Simulation summary

Crystal & Space group & Method & K$_{0}$ [GPa] \\
\hline
BaYScO4 & Pnma & r²SCAN & 134 \\
Be4GeN4 & P42/nmc & r²SCAN & 209 \\
BaSc35As25S10 & Pmm2 & r²SCAN & 89 \\
rhodium platinum germanide (RhPt$_{5}$Ge$_{2}$) & No. 11 & r²SCAN & 213 \\
Mo$_{3}$AlSi$_{2}$ON$_{8}$H$_{3}$ & No. 156 & r2SCAN+D4 & 114 \\
SmCo2P2 & Pnma & r²SCAN & 157 \\
sodium palladium oxide (NaPd$_{6}$O$_{8}$) & No. 200 & r²SCAN & 190 \\
Cd$_{4}$Cs$_{5}$As$_{2}$Te$_{2}$I$_{3}$ & No. 47 & r2SCAN+rVV10 & 20 \\
Lu$_{8}$Si$_{4}$O$_{21}$ & No. 1 & r²SCAN & 120 \\
uranyl sulphate (UO$_{2}$(SO$_{4}$)) & No. 2 & r2SCAN+rVV10 & 29 \\
Rh-Mn-Pb compound Rh$_{2}$MnPb & No. 225 & r²SCAN & 168 \\
TbMg3 & Fm-3m & r²SCAN & 43 \\
Ag$_{2}$SiS$_{3}$ & No. 36 & r2SCAN+rVV10 & 58 \\
Hf$_{2}$ScYSrN$_{5}$ & No. 160 & r²SCAN & 191 \\
K-Pt-Ag-Au compound KPt$_{2}$AgAu$_{2}$ & No. 65 & r²SCAN & 81 \\
Ge5O(AsO4)6 & R-3 & r2SCAN+rVV10 & 65 \\
magnesium beryllium nitride (MgBe$_{2}$N$_{2}$) & No. 194 & r²SCAN & 191 \\
Ni3Al4O9 & Cm & r²SCAN & 203 \\
Th3PaC4 & Cm & r²SCAN & 99 \\
CuGe2SiSbTe & P3m1 & r2SCAN+rVV10 & 65 \\
calcium copper zinc oxide (Ca$_{7}$Cu$_{16}$ZnO$_{32}$) & No. 81 & r2SCAN+U & 134 \\
sodium cobalt oxide (Na$_{2}$Co$_{5}$O$_{10}$) & No. 2 & r2SCAN+U+rVV10 & 88 \\
mercury beryllium oxide (HgBeO$_{2}$) & No. 2 & r2SCAN+rVV10 & 66 \\
SrBa$_{3}$Te$_{2}$Se$_{2}$ & No. 6 & r2SCAN+rVV10 & 37 \\
Mg24Zn4CrV3O32 & I4/mmm & r2SCAN+U & 171 \\
In$_{2}$MgSiP$_{4}$ & No. 121 & r2SCAN+rVV10 & 75 \\
AgCdBeAlS4 & Pc & r2SCAN+rVV10 & 76 \\
Ti-Cu-Au compound Ti$_{3}$CuAu$_{2}$ & No. 51 & r²SCAN & 143 \\
TlFeCO$_{6}$Se & No. 146 & r2SCAN+U+rVV10 & 47 \\
iron niobium oxide (FeNb$_{2}$O$_{3}$) & No. 123 & GGA-PBEsol & 232 \\
Sr$_{6}$Ge$_{5}$N$_{2}$ & No. 59 & r²SCAN & 49 \\
titanium vanadium beryllium germanide (Ti$_{35}$VBeGe$_{35}$) & No. 1 & r²SCAN & 135 \\